A surface Si atom (bonded to H and 2 Si; level with the adsorbate-free surface's top heavy atom) beside adsorbed atomic F on hydrogen-passivated Si(100)-2×1 surface with a single H on every dimer atom (coverage 0.85 per nm²) was studied in r2SCAN on r2SCAN+rVV10 geometries (remark: a bond of the surface opens), where its ground-state Bader charge of Si equals 0.46 e, its Si Bader charge (core-hole state, incl. hole charge) equals -0.55 e, its ground-state μ<sub>spin</sub>(Si) equals 0.25 μ_B and its Si atomic spin moment (core-hole state) equals 0.15 μ_B.